Simulation summary

crystal	space group	theory	frequency of the lowest Γ-point optical mode (negative values denote imaginary frequencies) [cm⁻¹]
MgCo2O3	P3m1	MACE-MPA-0 (machine-learned potential)	62.39